{"compound": "rhombohedral Ca2Pt3Si (calcium platinum silicide)", "space_group": "R-3m, rhombohedral", "method": "MACE-MPA-0 (machine-learned potential)", "formation energy [eV per atom]": -1.0}
{"compound": "hexagonal ZrNb2N3 (zirconium niobium nitride)", "space_group": "P-6m2, hexagonal", "method": "GAM", "formation energy [eV per atom]": -0.6}
{"compound": "monoclinic Ni10SnSi (nickel tin silicide)", "space_group": "C2/m, monoclinic", "method": "N12", "remark": "doubtful", "formation energy [eV per atom]": -0.3}
{"compound": "hexagonal SnGaRh6Ca2Ge2", "space_group": "P-6m2, hexagonal", "method": "HSE06 hybrid DFT", "formation energy [eV per atom]": -0.8}
{"compound": "VNi", "space_group": "P4/mmm", "method": "MS2", "formation energy [eV per atom]": -0.2}
{"compound": "WNbSi", "space_group": "Pmmn", "method": "SCAN", "formation energy [eV per atom]": -0.4}
{"compound": "MoZn2Al", "space_group": "P4/mmm", "method": "RPA@r2SCAN", "formation energy [eV per atom]": -0.1}
{"compound": "tetragonal Ti2GeSi3", "space_group": "P4/mmm, tetragonal", "method": "BEEF-vdW", "formation energy [eV per atom]": -0.3}
{"compound": "triclinic Al2Ga2Te3SSe2", "space_group": "P1, triclinic", "method": "DFT-LDA", "remark": "doubtful: it includes the strain energy of another functional's geometry", "formation energy [eV per atom]": -0.5}
{"compound": "Ni2Ag5", "space_group": "C2/m", "method": "r2SCAN meta-GGA", "formation energy [eV per atom]": 0.2}
{"compound": "Sc2InAuO6", "space_group": "P-1", "method": "RPA@r2SCAN", "formation energy [eV per atom]": -2.4}
{"compound": "cubic AlVO4 (aluminum vanadium oxide)", "space_group": "F-43m, cubic", "method": "RPA@r2SCAN", "formation energy [eV per atom]": -2.7}